{"formula": "Ti3Se2S4", "sg": "C2/m", "xc": "HISS", "remark": "doubtful", "theoretical smallest direct gap [eV]": 1.293}
{"formula": "LiAlTe₂", "sg": "I4/mcm", "xc": "evGW@r2SCAN", "theoretical smallest direct gap [eV]": 2.326}
{"formula": "ordered Sn₀.₂₅Ge₀.₁₂₅Si₀.₆₂₅", "sg": "P4̄2m", "xc": "HISS", "theoretical smallest direct gap [eV]": 1.109, "hole mass (harmonic mean over directions) [m_e]": 0.175, "shear modulus (Hill average) [GPa]": 57.60, "Young's modulus (Hill average) [GPa]": 140.3, "elastic constant C11 [GPa]": 139.8, "elastic constant C12 [GPa]": 53.53}
{"formula": "hexagonal diamond Si", "case": "+1.5% equibiaxial strain in (101̄0)", "experimental value": "unstrained Si (phase not stated): smallest direct gap = 3.4 eV (4 K)", "xc": "HSE06", "theoretical smallest direct gap [eV]": 1.648}
{"formula": "zinc-blende BeS", "sg": "F-43m", "case": "+2% biaxial strain in the (110) plane, other dimensions held", "xc": "HSE06", "theoretical smallest direct gap [eV]": 6.479}
{"formula": "SnZrCl₆", "sg": "R3̄", "case": "uniaxial strain ∥ [0001]: -0.8%", "xc": "DD-r2SCANH", "theoretical smallest direct gap [eV]": 4.205}
{"formula": "MgCdHg2Se4", "sg": "I-42m", "case": "+1.6% uniaxial strain along [100], other dimensions held", "xc": "evGW0@r2SCAN", "theoretical smallest direct gap [eV]": 0.924}
{"formula": "Li₂HgSe", "sg": "Fm3̄m", "xc": "M06-SX", "theoretical smallest direct gap [eV]": 0.349}